According to r²SCAN+U, monoclinic ThV$_2$O$_6$ (C2/m, #12) has a VBM offset between the two spin channels of 1.68 eV and an opposite-spin conduction band edge above the CBM of 0.75 eV.
At the HSE06 hybrid DFT level, rhombohedral K$_2$CdZr$_3$S$_8$ (R3m, #160) shows a calculated band gap E$_g$ of 1.99 eV.
At the r²SCAN+U level, orthorhombic Co$_2$(AsO$_4$)(OH) (Pnnm, #58) shows a density-of-states mass of conduction electrons of 0.45 m_0, a N$_C$ (300 K) of 7.5e+18 cm^-3, a separation between the lowest conduction band and the next one of the same spin of 0.54 eV, an effective mass of a hole (m*$_h$) of 2.9 m_0, a m$_h$* (DOS) of 4.2 m_0 and a N$_v$ at 300 K of 2.1e+20 cm^-3.
According to r²SCAN+rVV10, trigonal Ba$_3$P$_2$O$_2$S$_6$ (P-3m1, #164) has a density-of-states mass of conduction electrons of 0.60 m_0, a N$_C$ (300 K) of 1.2e+19 cm^-3, an E$_{CB2}$ − E$_{CB1}$ of 0.82 eV, an effective mass of a hole (m*$_h$) of 0.79 m_0, a m$_h$* (DOS) of 1.4 m_0 and a N$_v$ at 300 K of 4.1e+19 cm^-3.
According to r²SCAN+U, orthorhombic BaTbMn$_2$O$_6$ (Cmmm, #65) has a local magnetic moment on Mn excluding 4f moments of 3.11 Bohr magnetons.
At the HSE06 hybrid DFT level, K2Zr(C2O4)3·2H2O (C2/c) shows a calculated E$_g$^dir of 4.44 eV and a calculated band gap with SOC of 4.43 eV.
At the r2SCAN meta-GGA level, MnNi6Pt5 (Cmmm) shows a mean atomic volume of 13.0 Å³ per atom.
According to r2SCAN meta-GGA, Mg6AuIn2 (P-62m) has an Au 5d projected DOS at the Fermi level (states/eV per Au atom) of 0.030, an In 5s projected DOS at the Fermi level (states/eV per In atom) of 0.044 and an In 5p projected DOS at the Fermi level (states/eV per In atom) of 0.76.